Computed values

- monoclinic Ru2Sm5O12 [C2/m]: r²SCAN minimum ruthenium–oxygen bond distance d_min 1.93 angstrom, minimum samarium–oxygen bond distance d_min 2.33 angstrom
- monoclinic ZnAgCa [C2/m]: r²SCAN formation energy per atom -0.30 eV atom⁻¹
- trigonal TiNaIO6 [P-31c]: r²SCAN with spin–orbit coupling r²SCAN energy gap with spin-orbit interaction 2.65 eV
- triclinic FeAl2O4 (iron(II) aluminate) [P1]: r²SCAN+U shifted to the HSE06 gap static refractive index n(0) 1.79, high-frequency relative permittivity 3.21, refractive index n (λ = 589 nm) 1.82, long-wavelength birefringence 0.008, birefringence at 589 nm 0.009, V-number 48 [experiment: FeAl2O4 (hercynite, Fd-3m): refractive index 1.8 (at 589 nm)]
- monoclinic CoAc2PbO6 [P21/c]: r²SCAN+U absolute value of the spin moment μS at the Co site (SOC included) 2.59 μB
- orthorhombic PbZnKRb [Amm2]: r²SCAN me* (DOS) 0.47 m₀, effective conduction band density of states (300 K) 8.1e+18 per cm³, gap to the next-higher conduction band 0.15 eV, hole mass 0.99 m₀, hole DOS effective mass 1.1 m₀, Nv at 300 K 3e+19 per cm³
- Y3Al2Sn4 [C2/m]: r²SCAN C44 58.9 GPa, C55 38.5 GPa, C66 38.4 GPa, C15 14.5 GPa, C25 -0.3 GPa, C35 1.8 GPa
- CsYbGaTe3 [Cmcm]: r²SCAN+rVV10 plasma frequency ωp 1.39 eV, Fermi velocity vF (rms) 1.80 ×10⁵ m/s, interconnect figure of merit ρλ 85.7 ×10⁻¹⁶ Ω m², lowest plasma frequency ωp 0.33 eV, maximum plasma energy ħω_p 2.20 eV, resistivity scaling figure of merit ρλ for the best axis 36.6 ×10⁻¹⁶ Ω m²